Computed values

HSE06 ΔSCF on r²SCAN geometries gives a substitutional beryllium impurity at the aluminum site next to a substitutional hafnium impurity at the aluminum site in wurtzite AlN (P6_3mc) (charge 0, atom: N with 1 Be at 1.84 Å, 2 Al at 1.87 Å and 1 Hf at 2.00 Å, 1.8 Å from the defect) (remark: such values missed their lab check) a binding-energy shift of the N 1s photoemission peak from its position in the defect-free material of -0.34 eV.
r²SCAN ΔSCF on HSE06 geometries gives an N atom (bonded to 2 Si at 1.73 to 1.74 Å and 1 Ga at 1.88 Å; 2.9 Å from the defect's centre; 1.1 Å into the amorphous Si3N4 from the interface at the metal face (0001) of Al0.25Ga0.75N) at an N dangling bond (backed by two Si and one Ga) (charge -1; 1.3 Å into the amorphous Si3N4 from the interface at the metal face (0001) of Al0.25Ga0.75N) in a stack of Si3N4 on the polar faces of Al0.25Ga0.75N (remark: atoms' shifts narrowly missed their lab check; one small model of the interface; includes this model's interface dipole) a N 1s core-level shift relative to the mean binding energy inside defect-free Al0.25Ga0.75N of -1.02 eV.